Calculated properties

At the DFT (r2SCAN) level, Al in place of Si at the coincidence-lattice heterointerface of C54 TiSi2(001) and body-centred cubic Ta(110) (substituting on the most open Si site, one solute atom per 1.18 nm², matched at 6:15 surface cells, rotated by 10.7°, Ta strained by 1.6% and 0.2%, with a the shortest axis and c the longest) (remark: not checked against measurements; an idealized interface, with no sites tried inside the Ta) shows a solute segregation energy, referenced to a substitutional site in bulk TiSi2 (negative values favour segregation) of -0.19 eV.